Calculated properties

## Y3Sc2 (R-3m)
r2SCAN meta-GGA results
yttrium 4d density of states at the Fermi energy per eV per yttrium atom: 0.93
scandium 3d density of states at the Fermi energy per eV per scandium atom: 0.99

## Mg2Ti2Pt3 (R3m)
r2SCAN meta-GGA results
average QTAIM atomic volume of Mg: 5.5 Å3
average QTAIM atomic volume of Ti: 10.7 Å3
average QTAIM atomic volume of Pt: 28.6 Å3

## BaCa2Ag2 (I4/mmm)
r2SCAN meta-GGA results
Ca quadrupolar coupling constant C_Q (absolute value): 0.072 MHz
frequency of the uppermost Ca NQR line: 0.015 MHz
V_zz(Ag): -6.65 ×10²¹ V/m²
electric field gradient asymmetry η at the silver nucleus: 0.00

## K2UPu2Se6 (C2/m)
r²SCAN+rVV10 results
nearest-neighbour U–Se distance: 2.83 Å
nearest-neighbour Pu–Se distance: 2.91 Å
nearest-neighbour K–Se distance: 3.31 Å

## NaRaIrH6 (F-43m)
r2SCAN meta-GGA results
average QTAIM atomic volume of Na: 11.0 Å3
average QTAIM atomic volume of Ra: 30.2 Å3
average QTAIM atomic volume of Ir: 20.8 Å3
average QTAIM atomic volume of H: 10.7 Å3

## Ca2La4Sb3O2 (I4/mmm)
r²SCAN+rVV10 results
bare plasma frequency ω_pl: 2.46 eV
Fermi velocity v_F (rms): 4.98 ×10⁵ m/s
product of resistivity and mean free path: 44.6 ×10⁻¹⁶ Ω m²
plasma frequency along the direction where it is lowest: 0.34 eV
max. plasma freq.: 3.00 eV
ρλ product along the best axis: 29.9 ×10⁻¹⁶ Ω m²

## V4AlC2Sb (P-6m2)
r2SCAN meta-GGA results
total magnetic moment per atom: 0.00 μB per atom

## Sr2CoInO5 (Cmc2_1)
r²SCAN+U results
E_f: -2.26 eV atom⁻¹

## HfV2Ni9 (P4/mmm)
r2SCAN meta-GGA results
number of electrons in occupied 5d states per Hf atom: 3.3
normalized first moment of the occupied Hf 5d projected density of states about E_F: -3.73 eV
number of electrons in occupied 3d states per V atom: 3.9
normalized first moment of the occupied V 3d projected density of states about E_F: -2.73 eV
number of electrons in occupied 3d states per Ni atom: 8.8
normalized first moment of the occupied Ni 3d projected density of states about E_F: -2.50 eV

## Ti3Rh4Cu (P4/mmm)
r2SCAN meta-GGA results
nearest-neighbour Ti–Rh distance: 2.62 Å
nearest-neighbour Rh–Cu distance: 2.65 Å

## Sn4GeTe4Se (R3m)
r²SCAN+rVV10 results
electron density-of-states effective mass: 0.75 m0
300 K effective density of conduction-band states N_C: 1.6e+19 per cm³
energy of the next conduction band above the lowest one: 0.26 eV
hole eff. mass: 0.34 m0
DOS effective mass m*_DOS (holes): 0.58 m0
valence band effective density of states N_v at room temperature: 1.1e+19 per cm³

## Y3ScPd12 (P4/mmm)
r2SCAN meta-GGA results
K_0: 142 GPa